First-principles data

crystal & space group & functional & result \\
\hline
MgCd4Te5 & R3m & r2SCAN+rVV10 shifted to the HSE06 gap & calculated onset above band gap 0.05 eV; onset of direct absorption at 10 per μm 2.95 eV; direct absorption at 589 nm 3.6 per μm; efficiency of an ideal solar cell 0.5 μm thick by direct absorption 25.3 % \\
CuSc & Cmcm, #63 & r²SCAN & permittivity at 633 nm (ε1) -9.0; permittivity at 633 nm (ε2) 11 \\
CuCaBaO3 & C2/m, #12 & r2SCAN shifted to the HSE06 gap & calculated onset above band gap 0.66 eV; onset of direct absorption at 10 per μm 3.30 eV; direct absorption at 589 nm 0.00 per μm; efficiency of an ideal solar cell 0.5 μm thick by direct absorption 1.9 % \\
Pd2AsSe3 & C2/m, #12 & r²SCAN & energy of formation -0.26 eV per atom \\